Calculated properties

Q: What does PBEsol give for NiAs-type SnCu (-4.5% uniaxial strain along [0001])?
A: The theoretical band gap is 0.00 eV.